* Ti6BSi2 (P-62m): r²SCAN DOS within ~0.4 eV of EF 0.624 states/eV per atom
* TaMo3S5Se3 (Pm): vdW-DF-cx DOS within ~0.4 eV of EF 0.234 states/eV per atom
* AlB2-type vanadium diboride (P6/mmm), P substitutional on B, 1 in every 16 substituted: PBEsol DOS within ~0.4 eV of EF 0.460 states/eV per atom
* FeNi5O6 (C2/m): WC (remark: not the ground state) DOS within ~0.4 eV of EF 0.723 states/eV per atom, spin polarization around the Fermi energy -54.67 %, maximum spin magnetic moment on a single atom 3.817 μB
* In4As3N (Pm-3m): vdW-DF-C09 (remark: doubtful) DOS within ~0.4 eV of EF 0.480 states/eV per atom
* PtPdAl2 (P4/mmm): LDA DOS within ~0.4 eV of EF 0.335 states/eV per atom
* cubic triniobium tin: LDA (VWN) (remark: doubtful) DOS within ~0.4 eV of EF 1.082 states/eV per atom
* Hf3SnSe8 (P-3m1): r²SCAN+rVV10 DOS within ~0.4 eV of EF 0.121 states/eV per atom
* silver(II,III) oxide (P2_1/c), Au substitutional on Ag (site 2 of 2), x_Au = 16.7%: SCAN DOS within ~0.4 eV of EF 0.388 states/eV per atom
* HfTi3C3N (R3m): PBE DOS within ~0.4 eV of EF 0.185 states/eV per atom
* Mn2Pt2SnSb (R3m): LAK DOS within ~0.4 eV of EF 0.344 states/eV per atom, spin polarization around the Fermi energy 12.05 %, maximum spin magnetic moment on a single atom 4.047 μB
* Ta3Pb (Pm-3n), Nb substitutional on Ta, x_Nb = 16.7%: PBEsol (remark: doubtful) DOS within ~0.4 eV of EF 0.909 states/eV per atom